Simulation summary

NF3 adsorbed on fluorinated monoclinic ZrO2(-111), with 18.0 F per nm², coverage 0.75 per nm², intact | r2SCAN+rVV10 (remark: the surface is metastable, as it has a lower form) | shortest bond from adsorbate N to surface Zr 3.11 Å | largest change in F-N bond length on adsorption -0.014 Å
the reaction NbBr3* → NbBr2* + Br* on Si-terminated NbSi2(10-12) | rev-vdW-DF2 (remark: this method missed its lab check; the surface itself rearranges) | activation barrier from the adsorbed reactant 0.36 eV
OH adsorbate on the clean (111) surface of rhodium, coverage 1.01 per nm², intact | RPBE (remark: the same calculation in r2SCAN+rVV10 missed its lab check) | adsorption energy (negative if bound) -2.47 eV
polar orthorhombic (Pca21) Hf0.25Zr0.75O2 with Ce on 3.12% of the cation sites, stress-free, one quasi-random Zr24Hf7CeO64 cell | r2SCAN+rVV10 | mean Bader charge of Ce 2.41 e | mean Bader charge of Zr 2.69 e | mean Bader charge of Hf 2.73 e | mean Bader charge of O -1.35 e
Cu(100), with half a layer of Cl in fourfold hollows (c(2×2)), reaction Cl* + H2 → H* + HCl, 1.01 nm² cell | RPBE//r2SCAN+rVV10 (remark: r2SCAN+rVV10 missed its lab check on barriers) | activation barrier (from the adsorbed state) 1.46 eV | transition-state energy (relative to the separated reactants) 1.49 eV
N2O* dissociation to N2* + O* at the (110) surface of molybdenum | harmonic transition-state theory on RPBE//rev-vdW-DF2 (remark: it probably has a faster way to split; no saddle, as the path falls straight to the products; a reactant or product has no intact minimum) | log10 of the backward rate constant in s⁻¹ (300 °C, per site at unit coverages) -14.4
amorphous InZnO_x (In/Zn = 1/1), In atom (bonded to 5 O; 3.09 Å from the defect) at an O vacancy holding one H (charge +1; as H on metal; the missing O was bonded to 1 In and 3 Zn; nearest metals Zn at 1.9 Å, Zn at 2.0 Å, Zn at 2.1 Å, Zn at 2.7 Å and In at 3.0 Å) | r²SCAN (remark: such values missed their lab check, which had only other elements; a learned potential made the glass; includes a lasting rearrangement of the glass; the sign means little, as η is near 1) | quadrupole coupling C_Q of ¹¹⁵In 204 MHz | field-gradient asymmetry η 0.93
defect complex V_O + 2 F near the heterointerface of an amorphous HfO2 film on amorphous InGaZn4O7, 1.8 Å into the amorphous InGaZn4O7 from interface 1 | r²SCAN (remark: one site in one model; shallow levels aren't counted) | stable charge across the gap of amorphous InGaZn4O7 0.00 e